First-principles data

Compound & Space group & Case & Theory & Remark & Result \\
\hline
the aqueous cleavage of the Si-N bond of Si(NH2)3-N(SiH3)2 (a cluster model of silicon nitride) by two HF & - & 3 further explicit waters, etchant at 1 mol/L, its parts already together, associative path & ωB97M-V/C-PCM//B3LYP-D4 & this method missed its lab check; probably overstates the barrier, as another protonated group would leave first; another path, with a much lower barrier, may be taken instead; ωB97M-V's Si-N barriers are far below those from measured etch rates & Gibbs energy barrier at 25 °C (largest rise from the reactants or any minimum reached first) 80.0 kJ/mol; log10 of the Eyring rate per bond in s⁻¹ (25 °C, 1 mol/L of preassociated etchant) -1.2 \\
O vacancy in amorphous In–Ga–Zn–O with a cation ratio In:Ga:Zn of 3:2:1 & - & 174-atom sample no. 1 & HSE06 (relaxed in HSE06) & a learned potential made the glass; not checked against measurements; the RPA puts such levels lower in energy & transition level below conduction band (+2/0, between each charge's most stable site) -0.10 eV \\
the gas-phase ion-pair formation e⁻ + SbF2Br → SbF2⁺ + Br⁻ + e⁻ & - & - & ωB97M-V//ωB97X-D3(BJ) & not checked against measurements & thermochemical threshold energy at 0 K 8.35 eV \\
L12 Ir$_{3}$Hf & - & - & RPBE & not checked against measurements & product ρλ of resistivity and mean free path (constant mean free path) 8.24 ×10⁻¹⁶ Ω m² \\
GaInZnO$_{4}$ & R3m, rhombohedral & O vacancy, ordered model, (3 Ga + 1 Zn)-coordinated O site, charge +2, no free-carrier scattering, averaged over directions & HSE06 (partly with r2SCAN force constants) + T-matrix and Boltzmann transport & the same calculation in r2SCAN missed its lab check on dopants that give free carriers; the defect's scattering is probably a little low; the change in the bonds probably reaches beyond the atoms calculated; the real, disordered material conducts heat much less well; a lower structure may have been missed; this charge state may not be the stable one & threshold defect concentration (lowering the lattice thermal conductivity at 300 K by 10%) 4e+19 cm⁻³; threshold defect concentration (lowering the lattice thermal conductivity at 300 K by 50%) 7e+20 cm⁻³ \\
clean β-Si$_{3}$N$_{4}$(0001) surface & - & Cl atom (in Cl3Si; bonded to Si, and to Si of the surface) of reacted SiCl4 (split into Cl3Si (on N and Si) and Cl (on Si)), coverage 0.67 per nm² & r2SCAN ΔSCF on r2SCAN+rVV10 geometries & its lab check passed, but had no case like this; the surface is metastable, as it has a lower form; other products may be lower & core-level Cl 2p3/2 binding energy (from the vacuum level of the adsorbate-free surface, calibrated to one measured line) 206.66 eV \\
C DB backed by three Si atoms near the 4H-SiC(0001)/Al$_{2}$O$_{3}$ interface & - & 1.0 Å into the 4H-SiC from interface 2, the C face, (000-1), of 4H-SiC against Al2O3, total charge 0, reaction: among the atoms of C• + H2, a step that breaks C-H and Al-H and forms C-H, Al-H and Al-H & r2SCAN+rVV10 & one path at one site in one model; an end point may not be fully relaxed; the same calculation in HSE06 missed its lab check & energy of the final state relative to the neutral dangling bond alone and H2 in the gas 0.65 eV; reaction energy from separated reactants to separated products 0.47 eV \\
amorphous HfO$_{2}$ (6.7 OH/nm²) & - & etch step *Hf + *OH + HF(g) + H2O(g) → *Hf-F + H2O(g) + H2O(g) (HF turning OH into H2O, with H2O as the proton's relay), 1.19 nm² cell & RPBE//r2SCAN+rVV10 & not checked against measurements; one patch of a glass that a learned potential made & co-adsorption energy of both molecules before reaction (negative if bound) -0.75 eV; reaction energy (from the separated reactants to the separated products) -0.64 eV; reaction energy (from the separated reactants to the separated products, at the best site found) -0.80 eV; reaction energy (from the separated reactants to the adsorbed products, before desorption) -0.71 eV \\
hydroxylated monoclinic ZrO$_{2}$ ($\bar{1}$11) surface with a bridging OH density of 4.5 nm⁻² & - & reaction Ru(tmm)(CO)3 → Ru(tmm)(CO)2* + CO (Ru(tmm)(CO)3 = tricarbonyl(trimethylenemethane)ruthenium) at a full inhibitor layer of (dimethylamino)trimethylsilane (bound by SiMe3(NMe2) + H* → SiC3H9* + C2H7N; 3.0 per nm²), less one molecule per cell,, 1.33 nm² cell, gas at 10 Pa & transition-state theory on HSE06-D3(BJ)//r2SCAN+rVV10 & not checked against measurements; an unconfirmed saddle; with estimated vibrations & Arrhenius activation energy of the reaction from the adsorbed state (250 °C) 1.93 eV; log10 of the rate constant of the reaction from the adsorbed state in s⁻¹ (250 °C) -5.9; log10 of the reverse rate constant in s⁻¹ (250 °C) 9.6; log10 of the reaction probability per collision (250 °C) -15.2 \\
reaction Al(C2H5)3Cl* + TiCpCl2* → Ti(C2H5)CpCl2* + Al(C2H5)2Cl* on Al-terminated γ-TiAl(110) & - & - & harmonic transition-state theory on rev-vdW-DF2 & this method missed its lab check on barriers; a lower path, on which other bonds change too, may exist; only an estimate, as no saddle converged; further bonds break past the saddle & log10 of the forward rate constant in s⁻¹ (200 °C, per site at unit coverages) -2.8; log10 of the forward rate constant in s⁻¹ (300 °C, per site at unit coverages) -0.2; log10 of the forward rate constant in s⁻¹ (400 °C, per site at unit coverages) 1.7; log10 of the backward rate constant in s⁻¹ (300 °C, per site at unit coverages) 1.6 \\
CuCl + Cl⁺ + 2e⁻ channel in the electron ionization of gas-phase CuCl$_{2}$ & - & - & r2SCAN-D4//ωB97X-D3(BJ) & not checked against measurements; the double hybrid and the other functionals disagree & thermochemical threshold energy at 0 K 16.23 eV \\
aqueous-phase attack of the HF$_{2}$⁻ ion that cleaves the Si–N bond of SiF$_{3}$-NH$_{2}$ (a cluster representing silicon nitride) & - & 3 further explicit waters, etchant at 1 mol/L, a second alternative to the lowest path found, associative path & PBE0-D3(BJ)/SMD//B3LYP-D4 & this method missed its lab check; rough, as a constrained structure stands in for a saddle; ωB97M-V's Si-N barriers are far below those from measured etch rates & Gibbs energy barrier at 25 °C (largest rise from the reactants or any minimum reached first) 61.6 kJ/mol \\